Computed values

With r2SCAN on HSE06 geometries, we obtain for B on Ga's site next to B on Ga's site in wurtzite GaN (P63mc) (charge +1, spin 1/2, about C1 symmetry, nucleus: B with 4 N at 1.60 to 1.66 Å, part of the defect, 1.6 Å from the atom with the most spin) (remark: in a test radical the isotropic part was over 25% off the all-electron value) a ¹¹B Fermi contact term A_iso of -26.1 MHz and an axial part b of the boron-11 hyperfine tensor (where A∥ = a + 2b) of 2.51 MHz.